First-principles data

compound & system & functional & remark & common logarithm of the rate coefficient for the reverse process (per second) at 250 °C \\
\hline
bare W(110) & reaction SiH3(NiPr2) → SiH2(NiPr2)* + H* (SiH3(NiPr2) = (diisopropylamino)silane) at a full inhibitor layer of (dimethylamino)trimethylsilane (bound by SiMe3(NMe2) → SiC5H14N* + ½ H2; 2.0 per nm²), 1.48 nm² cell, gas at 10 Pa & transition-state theory on rev-vdW-DF2//r²SCAN+rVV10 & not checked against measurements; an unconfirmed saddle; other bonds change too; the inhibitors move aside, over an unknown barrier; with estimated vibrations & 4.4 \\